Na4In2PSb [#38] by DFT-r2SCAN (remark: without LO-TO splitting) -> highest optical phonon frequency at Γ 215 cm⁻¹
HfRhNiSn [#216] by DFT-HSE06 (remark: without LO-TO splitting) -> highest optical phonon frequency at Γ 169 cm⁻¹
Rh3PdGa2 [P2/m] by SevenNet-l3i5 (machine-learned potential) (remark: without LO-TO splitting) -> highest optical phonon frequency at Γ 230 cm⁻¹
Nb2V3Fe [#166], (0001) in-plane biaxial strain of -3% by DFT-PBEsol (remark: without LO-TO splitting) -> highest optical phonon frequency at Γ 422 cm⁻¹
LaZnSn2 [#129], constrained to the YZnSn2 lattice by SevenNet-0 (machine-learned potential) (remark: without LO-TO splitting) -> highest optical phonon frequency at Γ 157 cm⁻¹
CdZrAg [P63/mmc] by DFT-HSE06 (remark: without LO-TO splitting) -> highest optical phonon frequency at Γ 221 cm⁻¹
Au2Ag [Immm] by BEEF-vdW (remark: without LO-TO splitting) -> highest optical phonon frequency at Γ 122 cm⁻¹
β-tellurium trioxide by DFT-r2SCAN (remark: without LO-TO splitting) -> highest optical phonon frequency at Γ 860 cm⁻¹